compound & symmetry & system & functional & remark & result \\
\hline
cubic InMn$_{3}$C & Pm-3m, cubic & fixed Ti$_{3}$InC cell & WC & - & density of states within about 0.2 eV of the Fermi energy 0.720 states/eV per atom; spin polarization P close to the Fermi level -39.36 %; highest spin magnetic moment among all atomic sites 2.987 Bohr magnetons \\
YTe & Fm-3m & on the lattice of LaTe & LDA & - & density of states within about 0.2 eV of the Fermi energy 0.660 states/eV per atom; average Fermi velocity 7.099 10⁵ m/s \\
SrZrSe3 & P63/mmc & at 2 GPa & RPBE & doubtful & density of states within about 0.2 eV of the Fermi energy 0.225 states/eV per atom \\
cubic SnAgNi$_{2}$ & Fm-3m, cubic & -3% [111] uniaxial strain & LDA & - & density of states within about 0.2 eV of the Fermi energy 0.532 states/eV per atom; average Fermi velocity 6.441 10⁵ m/s; strain energy 9.738 meV atom⁻¹; uniaxial stress (+ tensile, − compressive) -8.090 GPa \\
trigonal LiSi$_{2}$ & P-3m1, trigonal & - & revPBE & - & density of states within about 0.2 eV of the Fermi energy 0.392 states/eV per atom; average Fermi velocity 5.524 10⁵ m/s \\
NbTiCr2N2 & P4mm & - & RPBE & doubtful: the average over energy may be far from the value at the Fermi level itself, and can even change the other way & density of states within about 0.2 eV of the Fermi energy 0.405 states/eV per atom \\
Si5C4Ge & P3m1 & at 12 GPa & GFN1-xTB (tight binding) & doubtful: it relaxed to a cell whose proportions differ from the given one's by over 8% & density of states within about 0.2 eV of the Fermi energy 0.100 states/eV per atom \\
LaIrSi3 & I4mm & -0.75% biaxial strain in the (110) plane & r2SCAN & - & density of states within about 0.2 eV of the Fermi energy 0.306 states/eV per atom; strain energy 1.678 meV atom⁻¹; half-trace of the in-plane stress tensor (compression negative) -1.924 GPa \\